DFT results

formula	symmetry	system	expt.	theory	remark	result
SrMn2BiO6	I4mm	-1.2% uniaxial strain along [100]	-	r²SCAN	-	magnetic moment 0.70 μB per atom
ordered Mg0.5Zn0.5SnO2	P4/nmm	pressurized to 2 GPa	-	PBE+D3(BJ)	-	volume 14.0 Å^3/atom
PbSe	Pm-3m	-	-	r²SCAN	doubtful	D(E) averaged from about 0.4 eV below to about 0.4 eV above E_F 0.285 states/eV per atom
HfS2	-	sheet, +1.5% uniaxial strain in its plane, at right angles to a shortest lattice vector	-	PBE	-	electron affinity χ 5.10 eV
33R-SiC	-	-	SiC (α, P63mc): electron mass 0.6 m_e (averaged effective mass)	GFN1-xTB (tight binding)	-	effective mass of electrons 0.58 m0
zirconium sulfide ZrS	P4/nmm	-	ZrS (NaCl type, Fm-3m): band gap 0 eV (a metal, no gap)	rev-vdW-DF2	-	theoretical electronic band gap 0.00 eV
CoNiSi2P2	R3m	-	-	LDA	-	E_f -0.31 eV/atom
ordered GaTe0.5Se0.5	R3m	-	-	PBE+D3	-	E_f -0.48 eV/atom
sodium copper oxide Na3CuO3	P42/mnm	(110)-plane biaxial strain: -0.75%	-	LDA	-	theoretical min. direct gap 1.150 eV
zinc-blende CdS	F-43m	-	band gap 2.53 eV (zincblende, 300 K, direct)	GW (G0W0@PBE)	-	theoretical electronic band gap 2.00 eV
NaCl-type MgSe	-	-	-	PBE	-	volume 20.9 Å^3/atom
CuPt-ordered GaAs0.5Sb0.5	-	-	-	PBE	-	mass per unit volume 5.184 g/cc; mean nearest-neighbor separation 2.544 Å; lattice parameter a 4.238 Å; cell length c 20.77 Å; average Ga-site bond length (4 nearest neighbors) 2.597 Å